With r2SCAN, we obtain for a randomly substituted solid solution of GeSn (36.7% Sn) in Fd-3m an energy of mixing of 54.5 meV per atom, an alloy interaction parameter of 0.235 eV per shared site, a crystal density of 5.49 g/cc and a deviation from Vegard's law, (V − V_Vegard)/V_Vegard of 0.4 %. Calculations on a F–As defect pair (FO–AsSi) in low quartz (O2Si) with HSE06 (remark: shallow levels aren't counted) yield a highest thermodynamically stable charge state of 2 e and a lowest stable charge state of -2 e. With r2SCAN+U, we obtain for the (011) surface of MnFe(BO3)2 in P-1 (ending in 2 O over MnFeB2O2) a tensile surface stress τ averaged over in-plane directions of 1.4 N/m. With r2SCAN, we obtain for a (100) slab of FNaO4SZn in C2/c (O-terminated, with O and NaZnSF beneath) a position of filled surface states above the valence band edge of 0.11 eV, an energy of the lowest unoccupied surface state below the CBM of 0.11 eV and a tensile surface stress τ averaged over in-plane directions of 1.0 N/m.